Compound; Space group; Functional; Machine-learning force field (MLFF) adsorption energy ΔE_ads of C at a geometry relaxed only with the MLFF [eV]; ML-potential ΔE_ads(CH3) on the ML-relaxed, not DFT-relaxed, structure [eV]; MLIP adsorption energy of C relative to that of CH3 (MLIP-relaxed structure, no DFT relaxation) [eV]
NdRh2Sb2(001) surface; P4/nmm, tetragonal; learned potential, on a structure that it relaxed and DFT didn't; 3.40; 0.69; 2.71